First-principles data

r2SCAN+D3(BJ)-ATM run on LaYAg₂ (Fm-3m, cubic), Pt_Ag, 1 in 16 finished: ΔE_sub = -2.0 eV
PBEsol run on MgSc6Ir5 (C2/m), Rh substituting for Ir (site 1 of 3), 1 in 10 finished: ΔE_sub = 0.2 eV
HSE06 run on LiHg₂AlSe₄ (I-4, tetragonal), Zn_Hg (site 1 of 2), 1 in 10 finished: ΔE_sub = -1.1 eV
HSE06 run on α′-Ag₃In, Cr_Ag, 1 in 24 finished: ΔE_sub = 0.2 eV
PBEsol run on alpha-cristobalite silicon(IV) oxide, Zn_Si, 1 in 8 finished: ΔE_sub = 9.3 eV
vdW-DF-cx run on SnGe (P-4m2, tetragonal), Sb_Sn (site 1 of 2), 1 in 16 (remark: doubtful: it includes the strain energy of another functional's geometry) finished: ΔE_sub = 0.3 eV
BEEF-vdW run on Sc₂HfRu₃ (P-3m1, trigonal), Pd_Ru (next to 1 Hf and 7 Sc), 1 in 18 (remark: doubtful: it includes the strain energy of another functional's geometry) finished: ΔE_sub = -0.9 eV
r2SCAN+rVV10 run on niobium diarsenide (C2/m, monoclinic), W_Nb, 1 in 16 (remark: doubtful) finished: ΔE_sub = 1.6 eV
PBEsol run on LaRhGa (P4/nmm, tetragonal), Pb_Ga, 1 in 8 finished: ΔE_sub = 0.8 eV
mBEEF run on HfPdIn₂ (P4/mmm, tetragonal), Ge_In, 1 in 16 (remark: doubtful: it includes the strain energy of another functional's geometry) finished: ΔE_sub = 0.2 eV
HSE06 run on MnP-type platinum monosilicide, Bi_Pt, 1 in 16 finished: ΔE_sub = 5.8 eV
r²SCAN run on Ga₄AlP₂Sb₃ (Cm, monoclinic), N_P (next to 1 Al and 3 Ga), 1 in 6 finished: ΔE_sub = 1.7 eV